First-principles data

formula, symmetry, system, functional, average nearest-neighbour interatomic distance [angstrom], mean bond length between the Sc site and its 6 nearest neighbours [angstrom]
ScAlF6 (scandium aluminum fluoride), Fm-3m, at the lattice parameters of YAlF6, r2SCAN meta-GGA, 1.902, 2.101